- Co2 Mo3 Ru10 Ta1 (I4/mmm): DFT-PBEsol N(E) within ~0.4 eV of E_F 0.984 states/eV per atom
- L10 NiMn, in the unit cell of RuMn: PBEsol+SOC N(E) within ~0.4 eV of E_F 1.098 states/eV per atom, largest local magnetic moment (spin contribution) 3.177 Bohr magnetons, maximum absolute m_orb over all atomic sites 0.014 Bohr magnetons
- Pt2PdNi4 (R3m), spins ferromagnetic: HSEsol N(E) within ~0.4 eV of E_F 0.306 states/eV per atom, degree of spin polarisation around E_F -18.01 %, largest local magnetic moment (spin contribution) 1.246 Bohr magnetons
- Hf1 Nb2 Pd15 Si3 (Cmmm), +1.6% [010] uniaxial strain: r2SCAN+SOC N(E) within ~0.4 eV of E_F 0.598 states/eV per atom